First-principles data

formula & space group & system & functional & remark & dipolar ⁹³Nb hyperfine coupling T (A∥ = A$_{iso}$ + 2T) [MHz] \\
\hline
monoclinic HfO2 & P21/c & Nb on Hf's site, charge 0, spin 1/2, about C1 symmetry, nucleus: Nb with 7 O at 2.00 to 2.26 Å, part of the defect and with the most spin & r2SCAN on HSE06 geometries & transition-metal guests' couplings missed their lab check; the orbital term is left out, and may be large; in a test radical the isotropic part was over 25% off the all-electron value & 101 \\